In-Ga-Zn oxide (amorphous, 1:3:2 metal atomic ratio), Ga atom (bonded to 4 O; 2.51 Å from the defect) at interstitial H (charge -1; as a hydroxyl; nearest metals Ga at 2.5 Å, Zn at 2.5 Å, Ga at 2.6 Å, In at 3.0 Å and Zn at 3.4 Å) by HSE06 on r2SCAN geometries (remark: such values missed their lab check; a learned potential made the glass; metals trap two of the electrons, and in HSE06 such forms are almost never as stable as charge +1) => ⁷¹Ga C_Q 26.0 MHz
gaseous SeO2⁺, doublet, cation of: selenium dioxide by ωB97X-D3(BJ) => zero-point energy EZP 0.132 eV
beta-Si₃N₄ in P6₃/m, #176, O_N defect, N site surrounded by 3 Si atoms averaging 1.74 Å away, m_tot(q = -2) = 1 μB, m_tot(q = -3) = 0 μB, q = -2 not in its ground-state configuration by DFT-HSE06 (remark: it has rearranged away from the named sites; one charge is never the lowest (negative U); such values missed their lab check) => emission FWHM at 0 K for electron capture in charge state -2 0.61 eV, PL band width W(0 K) for hole capture by the -3 state 0.60 eV
Mn-for-Mo substitution in a freestanding 2H-phase MoTe₂ monolayer by r2SCAN+rVV10 (remark: such values missed their lab check) => (-2/-1) charge transition level above the VBM 1.59 eV, (-2/-1) charge transition level below the CBM -0.42 eV, charge-state transition energy E(-1/-2) on the absolute vacuum scale -3.49 eV
amorphous SiO2 with 4.1 OH per nm², surface O atom (bonded to H and Si, and to Hf of the adsorbate; donating an H bond to O; 0.9 Å below the adsorbate-free surface's top heavy atom) beside reacted Hf(NEtMe)4 (turned into C12H33HfN4 (with H from the slab, on O)), coverage 0.69 per nm² by HSE06 ΔSCF on r2SCAN+rVV10 geometries (remark: its lab check passed, but had no case like this; one small patch, and a learned potential made the glass; the surface is metastable, as it has a lower form; other products may be lower) => O 1s binding energy (referenced to the vacuum level of the adsorbate-free surface, calibrated to one measured line) 537.96 eV, O 1s core-level shift with respect to the substrate line -0.21 eV
the reaction Ru(EtCp)2* → Ru(EtCp)* + (EtCp)* on Ru(10-15) by harmonic transition-state theory on rev-vdW-DF2 (remark: this method missed its lab check on barriers) => log10 of the forward rate constant in s⁻¹ at 200 °C 11.9, log10 of the forward rate constant in s⁻¹ at 300 °C 12.0, log10 of the forward rate constant in s⁻¹ at 400 °C 12.1, log10 of the reverse reaction rate per site in s⁻¹ at unit coverages and 300 °C -7.3, log10 of the reactive sticking coefficient at 300 °C 0.0
the gas-phase dissociation SnCl3(OCH2CF3)⁺ → SnCl3⁺ + OCH2CF3 by ωB97M-V//ωB97X-D3(BJ) (remark: not checked against measurements) => energy change on dissociation at 0 K 1.35 eV
coherent epitaxial film of Al₀.₂₅Ga₀.₇₅N on the (0001) surface of GaN, interstitial H (charge +1; 0.2 Å into the GaN from the interface at the N face (000-1) of GaN; nearest its centre are H at 0.0 Å, N at 1.0 Å and Ga at 1.9 Å) in a stack by PBEsol on HSE06 geometries (remark: atoms' shifts narrowly missed their lab check; one small model of the interface; the alloy is an ordered stand-in) => initial-state contribution to the defect-induced N 1s binding-energy shift of an atom 1.0 Å from the defect's center 0.71 eV, initial-state contribution to the defect-induced Ga 2p binding-energy shift of an atom 1.9 Å from the defect's center 1.18 eV, average initial-state Ga 2p BE shift due to the defect for 3 atoms 2.4 Å from its center 0.36 eV, average initial-state N 1s BE shift due to the defect for 3 atoms 2.7 Å from its center 0.59 eV, average initial-state N 1s BE shift due to the defect for 6 atoms 3.3 Å from its center 0.31 eV, average initial-state Ga 2p BE shift due to the defect for 2 atoms 3.4 Å from its center 0.33 eV